Calculated properties

- Ta2VC3 (Immm), (001) surface, 9.2 Å film: DFT-r2SCAN work function 3.7 eV
- RuNiSi2, (110) film, about 8 Å thick: r2SCAN+rVV10 work function 4.8 eV
- SrCu2Sb2 (P4/nmm, #129), (100) face, t_film = 4.6 Å: DFT-PBE work function 3.9 eV
- Nb4N5 (I4/m, #87), (001) face, t_film = 6.4 Å: DFT-PBE work function 3.1 eV
- CoAl7 (P2/m, #10), (110) face, t_film = 4.8 Å: DFT-PBEsol work function 4.1 eV
- WGeSi (I4mm, #107), (100) face, t_film = 4.9 Å: DFT-PBEsol work function 4.9 eV
- Ba2N (R-3m, #166), (11-20) face, t_film = 9.8 Å: DFT-PBEsol work function 2.2 eV
- ZnCdO2, (110) film, about 9 Å thick ({100} on the underlying cubic axes), with Mn for the outermost Cd: DFT-PBE work function 4.1 eV